| compound | symmetry | system | theory | remark | result |
|---|---|---|---|---|---|
| m-ZrO<sub>2</sub> | - | Y substitutional on Zr (YZr), charge +1, spin 1, about C1 symmetry, nucleus: Zr with 7 O at 2.09 to 2.17 Å, 2.17 Å from the atom with the most spin | r²SCAN on HSE06 geometries | a lower, rearranged state exists; the sign means little, as η is near 1 | quadrupole interaction constant eQV_zz/h for zirconium-91 21.2 MHz |
| HfZrO<sub>4</sub> | Pc | Ga substitutional on Hf neighboring an Y substitutional on Zr (GaHf–YZr), polar orthorhombic phase, Hf and Zr in alternate (001) planes, charge -1, spin 1/2, about C1 symmetry, nucleus: Zr with 7 O at 2.00 to 2.30 Å, 3.15 Å from the atom with the most spin | r²SCAN on HSE06 geometries | this charge is never the stable one | quadrupole interaction constant eQV_zz/h for zirconium-91 43.0 MHz; ∫(ρ↑ − ρ↓) dV over the atom's Voronoi cell -0.004 electrons |